DFT results

(CF4)(NOF3) in R3m was studied in BSE on r2SCAN, where its nitrogen K-edge XANES linear dichroic signal equals 26.03 Mb and its energy of the first N K-edge peak below the conduction band minimum (BSE) equals 7.1 eV.
As measured, BeTe (zinc blende, F-43m) has an electronic permittivity of 7 (298 K, infrared reflection). Within r²SCAN, BeTe in P63mc is found to have an electronic part of the relative permittivity at the r²SCAN level of 6.88.
CaAlO(BO3) in Ccc2 was studied in HSEsol, where its electronic part of the relative permittivity (ε_el) equals 2.50, its lowest optical phonon frequency at Γ equals 85 1/cm and its frequency of the highest optical mode at the Γ point (LO–TO splitting included) equals 1424 1/cm.
Within r2SCAN+U, BiVO3 in P21/c is found to have a magnetization M of 0.00 μB per atom.